rVV10 run on Cs2PdHg2Cl8 in C2/m, #12 (remark: doubtful) finished: hole mass (harmonic mean over directions) = 3.299 m_e
DFT-r2SCAN run on CaHgAs in P6_3/mmc, #194 finished: density of states within about 0.2 eV of the Fermi level = 0.392 states/eV per atom
DFT-PBEsol run on Ag2Au2Sn in P3m1, on the lattice of In2Au2Sn (remark: doubtful) finished: density of states within about 0.2 eV of the Fermi level = 0.365 states/eV per atom
LAK run on B2 rhodium aluminide in Pm-3m, #221, under biaxial strain of -0.75% in the (001) plane finished: volume = 13.5 Å³ per atom